With r2SCAN, we obtain for Zr2WTiSi4 (Pm) an energy of formation of -0.62 eV per atom. Calculations on As4S5 (P21) with r2SCAN+D3(BJ) yield an energy of formation of -0.18 eV per atom.